Crystal, System, Functional, Remark, Reactive adsorption energy from the gas (negative if exothermic) [eV]
"C2H6/β-Si3N4(0001) adsorption system, bare surface", "coverage 0.67 per nm², reacted: split into C2H5 (on Si) and H (on N), 1 C-H bond opened", rev-vdW-DF2//r²SCAN+rVV10, "not checked against measurements; the surface is metastable, as it has a lower form; other products may be lower", -1.89
NH2 on hydroxylated rutile SnO2 (110) with 4.7 on-top OH and 4.7 bridging OH groups per nm², "coverage 0.78 per nm², reacted: NOH3 (with OH from the surface, on Sn)", r²SCAN+rVV10, "not checked against measurements; electrons probably enter the slab's conduction band, so it's sensitive to the cell and method; depends on the slab's thickness; other products may be lower", -0.60
MeCpPtMe3 adsorbed on clean Al(111), "coverage 0.91 per nm², reacted: split into PtC3H9 (on Al) and C6H7 (on Al), 5 Pt-C bonds opened", r²SCAN+rVV10, this method missed its lab check; other products may be lower, -1.92
SiBr4 adsorbed on bare monoclinic ZrO2(-111), "coverage 0.75 per nm², reacted: split into SiBr3 (on O and Zr) and Br (on Zr), 1 Br-Si bond opened", rev-vdW-DF2//r²SCAN+rVV10, not checked against measurements; other products may be lower, -2.68
H2O2 on the GaN(0001) surface with 3/4 ML OH and 1/4 ML H2O on the top Ga atoms, "coverage 0.95 per nm², reacted: split into O2H (on Ga) and H (on O), 1 O-H bond opened", RPBE-D3//r²SCAN+rVV10, "not checked against measurements; the slab has an unscreened polarization field; the surface is metastable, as it has a lower form; other products may be lower", -0.63
"HBr on the fluorinated (0001) surface of wurtzite ZnO, bridging F density 5.6 nm⁻²", "coverage 0.92 per nm², reacted: split into Br (on Zn) and H (on O), 1 Br-H bond opened", ωB97M-V//r²SCAN+rVV10, not checked against measurements; the slab has an unscreened polarization field, -1.60
GaMe3 adsorbed on α-cristobalite SiO2(101) with 4.9 Cl per nm², "coverage 0.61 per nm², reacted: split into GaC2H6Cl (with Cl from the surface, unbound) and CH3 (on Si), 1 Ga-C bond opened", ωB97M-V//r²SCAN+rVV10, not checked against measurements; other products may be lower, -1.23
ZnEt2 adsorbed on bare anatase TiO2(001), "coverage 0.78 per nm², reacted: split into ZnC2H5 (on O and Ti) and C2H5 (on Ti), 1 Zn-C bond opened", RPBE-D3//r²SCAN+rVV10, "not checked against measurements; the real surface's reconstruction is left out; the surface is metastable, as it has a lower form; other products may be lower", -1.49